Calculated properties

HSE06, as a correction to r2SCAN+rVV10 run on HgYCsS₃ (space group Cmcm, No. 63), (010) surface finished: HSE06 ionisation potential (IP) for the lowest-energy facet = 3.82 eV, E_vac − E_C (HSE06) = 0.70 eV